DFT results

formula; system; method; remark; result
amorphous SiO₂ with 4.1 OH/nm²; "reaction O-H* + O-Hf(MeCp)2(OMe)* → (O)2Hf(MeCp)2* + MeOH (later ligand exchange; following O-H* + Hf(MeCp)2Me(OMe) → O-Hf(MeCp)2(OMe)* + CH4; the grafted Hf is bonded to one O of the surface), 1.45 nm² cell"; r²SCAN+rVV10; "this method missed its lab check on barriers; one patch of a glass that a learned potential made"; "activation barrier 0.84 eV; reverse barrier (from the adsorbed products) 0.25 eV; overall barrier (largest rise from any state to a later one, desorption included) 1.04 eV"
Si(110), with one H on each top Si atom; etch step (*Si)(*SiH)2SiF + H2O(g) → (*Si)(*SiH)SiF(OH) + *SiH2 (H2O breaking the Si-Si chain bond), 1.25 nm² cell; HSE06-D3(BJ)//r²SCAN+rVV10; r2SCAN+rVV10 missed its lab check on barriers; "activation barrier (from the adsorbed state) 1.96 eV; transition-state energy (relative to the separated reactants) 1.76 eV; reverse barrier 1.66 eV"